HSE06 on r²SCAN geometries gives an O atom (bonded to 2 In, 1 Ga and 1 Zn; 2.96 Å from the defect) at an O vacancy with one H 2.9 Å away (charge -1; as H on metal; the missing O was bonded to 3 In and 1 Zn; the metals nearest to the vacant site are In at 1.9 Å, In at 2.1 Å, Zn at 2.2 Å, In at 2.2 Å and In at 3.6 Å) in non-crystalline In–Ga–Zn oxide with [In]:[Ga]:[Zn] = 4:1:1 (remark: such values missed their lab check; a learned potential made the glass; it may ionize in a larger cell; metals trap two of the electrons, and in HSE06 such forms are almost never as stable as charge +1) a ¹⁷O quadrupolar coupling constant C_Q of -2.31 MHz.
r²SCAN on r²SCAN+rVV10 geometries gives a surface Ta atom (bonded to 5 N, and to O and C of the adsorbate; 0.6 Å below the adsorbate-free surface's top heavy atom; one of 2 alike) beside intact adsorbed W(CO)6 on TaN(100) (cubic, clean, distorted) (at a coverage of 0.65/nm²) (remark: the thin slab distorts; the surface is metastable, as it has a lower form; a lower magnetic state wasn't used) a ground-state Bader charge of Ta of 2.06 e and a Bader charge on Ta in the core-hole state, including the charge of the hole of 1.55 e.
transition-state theory on RPBE//r²SCAN+rVV10 gives the reaction O-Mg(C5H5)* + N2H4 → O-Mg(NHNH2)* + CpH (co-reactant's ligand exchange; following O-H* + MgCp2 → O-Mg(C5H5)* + CpH; the grafted Mg is bonded to one O and one OH of the surface) on α-cristobalite SiO₂(101) at a hydroxyl coverage of 4.9 nm⁻² (one OH per silanol Si) (1.63 nm² supercell) (remark: r2SCAN+rVV10 missed its lab check on barriers; a lower path may exist) a log10(k/s⁻¹) from the adsorbed state at 400 °C of 7.6.
r2SCAN meta-GGA gives the N_O-N_O complex in rhombohedral LaAlO₃ (R3̄c) (charge +2, C1 symmetry, atom: one of the defect's two N, with 1 N, 2 Al and 4 La as neighbours) a largest eigenvalue of the on-site force-constant matrix (all other atoms held fixed) of 54.6 eV/Å², an on-site force constant along the intermediate principal axis (all other atoms fixed) of 10.2 eV/Å² and a minimum principal value of the onsite force-constant tensor Φii (all other atoms clamped) of 6.21 eV/Å².
r²SCAN+rVV10 gives a surface Co atom (bonded to 9 Co, and to N of the adsorbate; 0.2 Å above the adsorbate-free surface's top heavy atom; one of 2 alike) beside the adsorbed product of the step SiH3(NiPr2) → SiH3* + NiPr2* on pristine Co(0001) (at a coverage of 1.19/nm²) (remark: the product may have lower forms) a shortest Co-Co bond distance of 2.41 Å, a Co-Co bond length (max) of 2.55 Å and an interatomic distance of the Co-N bond (substrate to adsorbate) of 2.03 Å.
PBEsol on HSE06 geometries predicts that Hf on La's site next to Zr on La's site in hexagonal La2O3 (P-3m1) (charge +1, spin 1/2, about Cs symmetry, nucleus: La with 7 O at 2.36 to 2.79 Å, 6.49 Å from the atom with the most spin, mean of 2 alike) (remark: this charge is never the stable one) has a ∫(ρ↑ − ρ↓) dV over the atom's Voronoi cell of 0.005 electrons.
DFT (PBEsol) predicts that interstitial Pd diffusion in zinc blende InP (path: the lowest for long-range travel, charge 0) (remark: the same calculation in r2SCAN missed its lab check) has an activation volume for migration (positive when the barrier increases with pressure) of 1.8 Å³, a rate of change of the diffusion barrier with equibiaxial tensile strain in the (001) plane, lowest value over orientations of -8 meV/%, a biaxial strain sensitivity of the activation energy for migration, (001) plane, tension positive, signed maximum over orientations of -3 meV/%, a lowest (signed) strain coefficient of the migration energy among orientations, under uniaxial tension along [110] of -21 meV/% and a maximum strain derivative of the migration barrier over orientations, uniaxial stress along [110] (tensile strain positive) of 18 meV/%.
r2SCAN meta-GGA gives hexagonal HfB₂ (P6/mmm) (AlB₂-type crystal, [11̄00] shear loading on (0001), cell otherwise free to relax) (remark: past the first instability in r2SCAN) a smallest hafnium–boron separation at maximum stress between atoms that were neighbours at zero strain of 2.34 Å, a maximum Hf–B bond length at peak stress (bonds as defined in the unstrained crystal) of 2.96 Å, a smallest boron–boron separation at maximum stress between atoms that were neighbours at zero strain of 1.79 Å and a d_max(B–B) at peak stress over the neighbour pairs of the undeformed lattice of 1.81 Å.
HISS predicts that an O vacancy–H complex in the interface region of Al₂O₃ on the As-terminated (001) surface of In₀.₅Ga₀.₅As (2.8 Å inside the amorphous Al₂O₃ layer from interface 1, the top As-terminated (001) In₀.₅Ga₀.₅As face) (remark: one site in one model; a metastable level in HSE06; includes a wider rearrangement of the stack; the same calculation in HSE06 missed its lab check) has an energy of the 0/-1 transition level relative to the valence-band edge of In₀.₅Ga₀.₅As of 0.33 eV.
r²SCAN on r²SCAN+rVV10 geometries predicts that a T-phase (P42/nmc) Hf₀.₅Zr₀.₅O₂ (101) film with 6 layers of metal ions and vacuum on both sides (indexed on a 3.6 × 3.6 × 5.2 Å cell, Hf and Zr in alternate planes, with 2 H2O taken up on each face, doped with 1 Si for Hf per 45 Å² cell, dopants in the outermost cation layer at the face with the higher vacuum level before doping) (remark: not checked against measurements; sensitive to the arrangement of H) has a ΔE_vac(doped) − ΔE_vac(undoped), both taken as the originally higher-E_vac face minus the originally lower one of -0.21 eV.
r2SCAN meta-GGA gives an H atom (of a hydroxyl; nearest O at 0.997 and 1.66 Å; its O has Zn at 2.01 Å (which has 4 O), In at 2.10 Å (5 O), In at 2.54 Å (6 O)) at interstitial H (charge +1; as a hydroxyl; nearest metals Zn at 2.3 Å, Zn at 2.5 Å, In at 2.8 Å, In at 2.8 Å and In at 3.0 Å) in amorphous In-Zn mixed oxide with a molar In-to-Zn ratio of 1:3 (remark: such values missed their lab check, which had only other elements; a learned potential made the glass; includes a lasting rearrangement of the glass) a C_Q(²H) of 0.205 MHz and an electric field gradient asymmetry parameter of 0.05.
HSE06 + one-dimensional multiphonon theory predicts that the point defect V_Ti in anatase TiO₂ (I4₁/amd) (net magnetization 2 μB (q = 0), 1 μB (q = -1), metastable geometry for q = 0) (remark: one charge is never the lowest (negative U); one vibration describes it poorly; the host also self-traps holes; from an extrapolated curve; such values missed their lab check badly, and real capture can be far faster) has a σp (direct multiphonon, 300 K, q = -1) of 1.8e-14 cm², a σp (direct multiphonon, 150 K, q = -1) of 3.7e-14 cm², a σp (direct multiphonon, 450 K, q = -1) of 1.1e-14 cm², a hole capture coefficient Cp at room temperature by direct multiphonon capture, initial charge state -1 of 1.7e-07 cm³/s and an activation energy of the hole capture cross section near 300 K for charge state -1 of -0.03 eV.
r2SCAN meta-GGA predicts that a Ga atom (bonded to 4 O; 2.49 Å from the defect) at interstitial H (charge +1; as a hydroxyl; nearest metals Ga at 2.3 Å, Ga at 2.5 Å, Ga at 2.5 Å, Ga at 2.7 Å and Zn at 2.8 Å) in amorphous Ga-Zn mixed oxide with a molar Ga-to-Zn ratio of 2:1 (remark: not checked against measurements; a learned potential made the glass; includes a lasting rearrangement of the glass; without the cell's charged background, about 0.2 eV higher per unit of positive charge; with the core hole its sign may differ) has an initial-state chemical shift of the Ga 1s binding energy from its mean in the defect-free film of 0.03 eV and a Ga 1s BE shift (initial state only, same atom, defective minus pristine) of 0.24 eV.
LC-ωPBE-D3(BJ)/SMD//B3LYP-D4 gives acid-promoted Si-C bond cleavage of SiF₃-C₆H₅ by H₃O⁺ in aqueous solution, a cluster model for as-deposited and plasma-treated low-k dielectrics (3 additional explicit H₂O, etchant at 1 mol L⁻¹, alternative pathway (associative) rather than the lowest found) (remark: this method missed its lab check; probably too high, as the hydronium must stay beside the bond) an activation free energy at 25 °C (largest rise from the reactants or any earlier minimum) of 153.7 kJ/mol.
optB86b-vdW on r²SCAN geometries predicts that Mo migration by the interstitial mechanism in ZrSi2 (Cmcm) (axes c < a < b) (remark: not checked against measurements) has an in-plane migration barrier, (010) plane of 3.09 eV, an upper-bound activation energy for migration in three dimensions of 5.30 eV and a highest saddle-point energy along the Mo diffusion path relative to bulk Mo of 4.60 eV.
r²SCAN on HSE06 geometries gives the Ti_Ga-V_Ga complex in monoclinic Ga₂O₃ (charge +1, spin 1/2, on the Ga site with 4 O at a mean 1.84 Å and the Ga site with 4 O at a mean 1.84 Å, about C2 symmetry, nucleus: O with 2 Ga at 1.98 to 1.99 Å, with the most spin, mean of 2 alike) (remark: the ground state is unsure; may be spin-contaminated) a nuclear quadrupole coupling constant of ¹⁷O of -14.4 MHz and a ∫(ρ↑ − ρ↓) dV over the atom's Voronoi cell of 0.912 electrons.